Computed values

| Formula | Space group | Case | Theory | Remark | Result |
|---|---|---|---|---|---|
| polar orthorhombic (Pca21) HfO2 with Ca on 6.25% of the cation sites and compensating vacancies on 3.12% of the O sites | - | (111) film at 0% biaxial strain, one quasi-random Hf30Ca2O62 cell, single domain, axis 1 the long one and 3 along the polarization as counted from fluorite | PBEsol | not checked against measurements | elastic tensor component C44 83 GPa; elastic tensor component C55 76 GPa; elastic tensor component C66 108 GPa |
| dissociation of MoO2F into MoOF and O in the gas phase | - | - | B2GP-PLYP-D3(BJ)//ωB97X-D3(BJ) | not checked against measurements | bond dissociation energy D_0 6.47 eV |
| CH2CHCC adsorbed on Si-terminated PtSi(011) (axes b < a < c) | - | - | r²SCAN+rVV10//rev-vdW-DF2 | the same calculation in rev-vdW-DF2 missed its lab check; the surface itself rearranges | formation energy ΔEf with respect to gaseous CH4 and H2 5.70 eV |
| polar o-phase (Pca21) ZrO2 (011) film with 8 layers of metal ions and vacuum on both sides | - | polar along c, 1 O removed from each face per 38 Å² cell and 2 F added per O removed, polarity labels refer to the as-cut slab | r²SCAN on r²SCAN+rVV10 geometries | not checked against measurements | energy of the uncleaved crystal above the bulk monoclinic phase (space group P21/c) 50.0 meV per cation |
| sinoite (disilicon dinitride oxide) | - | Vac_Si-Vac_O pair, charge 0, spin 1, about C1 symmetry, nucleus: Si with 1 O at 1.64 Å and 3 N at 1.71 to 1.74 Å, 4.55 Å from the atom with the most spin | r²SCAN on HSE06 geometries | the ground state is unsure; the isotropic part lacks core polarization | Fermi-contact hyperfine coupling a for silicon-29 8.50 MHz; ²⁹Si anisotropic hyperfine parameter b (with A∥ = a + 2b) -0.98 MHz |
| dissociative electron attachment to gas-phase PH2(OH) forming OH⁻ and PH2 | - | - | PBE0-D3(BJ)//ωB97X-D3(BJ) | not checked against measurements | reaction threshold energy from thermochemistry at 0 K 2.07 eV |
| As vacancy close to the interface between Al2O3 and the cation-terminated (001) surface of In0.5Ga0.5As | - | Al2O3 on the lower cation-terminated (001) side of In0.5Ga0.5As, interface 2, site 1.9 Å into the In0.5Ga0.5As with a coordination shell of 2 Ga and 2 In | HSE06 | one site in one model; one charge is only metastable; includes a wider rearrangement of the stack; the defect moves or rebonds away from this site; this method missed its lab check | ε(+2/+1) − E_VBM, In0.5Ga0.5As -0.18 eV; (+2/+1) charge transition level below the CBM of In0.5Ga0.5As 0.70 eV; thermodynamic transition level ε(+2/+1) relative to the valence band maximum of amorphous Al2O3 1.74 eV; EC − Et (+2/+1, a-Al2O3) 3.70 eV |
| interstitial Cl in amorphous In2O3 | - | at a site where it rests at charge -1 as a chloride ion, with Cl bonded to In at 2.46 Å, In at 2.83 Å, Fermi level at the conduction band minimum, against ½Cl2 | HSE06 | a learned potential made the glass; not checked against measurements; one site in one model; includes a lasting rearrangement of the glass | formation energy in charge state -1 -1.04 eV |
| gas-phase reaction W(C6H6)2 → W(cyclo[CCHCHCHCHCH])(C6H6) + H | - | - | a collision-limit estimate on r²SCAN-D4//PBE0-D3(BJ) with Lindemann falloff | not checked against measurements | log10(k_max / s⁻¹) at 300 °C in 100 Pa N2, with k_max an upper bound on the rate constant -17.3 |
| Ge in place of one Co atom 0.9 Å below the Co/Si-terminated CoSi(100) surface | - | Ge relaxes off the site | rev-vdW-DF2 | this method missed its lab check on pure metals; the clean slab may be magnetic | Ge-for-Co substitutional energy E_subst (reference states: pure solid Ge, pure ferromagnetic solid Co) 0.66 eV |
| alpha-aluminum(III) oxide | - | Ru_i center, in the energetically most favorable arrangement on its migration route | r2SCAN | a rival form or path lies close; the supercell may bias an open shell's anisotropy; not checked against measurements | minimum eigenvalue of the elastic dipole tensor P(q = +1), electron chemical potential at the VBM (positive for a defect that expands the host) 19.8 eV; elastic dipole P_mid (intermediate eigenvalue, positive for outward expansion of the crystal), charge +1, EF = VBM 22.1 eV; largest elastic dipole eigenvalue at charge +1, Fermi energy at the valence-band maximum (positive if the lattice expands) 37.1 eV |
| GaP | F-43m | slip by 1/6[11-2] on (111), in the glide set, under 2% tensile biaxial strain in the plane | r2SCAN | - | Burgers vector magnitude of the slip 2.270 angstrom |